Calculated properties

HSE06 gives NiAs-type ScTe a N(E) within ~0.2 eV of E<sub>F</sub> of 0.491 states/eV per atom and a mean magnitude of the group velocity on the Fermi surface of 4.786 10⁵ m/s.